Calculated properties

compound; space group; system; functional; result
hexagonal Zr3Co3Ge2Si; No. 174; -; RPBE; magnetic moment 0.2 μB/atom
monoclinic Co2PtNiSi4; No. 6; +1% isotropic strain within the (010) plane; PBEsol; "a-axis lattice constant 5.222 Å; lattice parameter b 3.258 Å; c 5.848 Å; theoretical density 8.079 g/cm3; nearest-neighbor distance averaged over all atoms 2.287 Å; minimum first-shell coordination distance d_min of Si 2.228 Å"
orthorhombic CoAgMgSb; No. 31; -; PBE; calculated energy gap 0.0 eV
monoclinic TaNb2C3; No. 8; -; PBEsol; formation energy per atom -0.2 eV per atom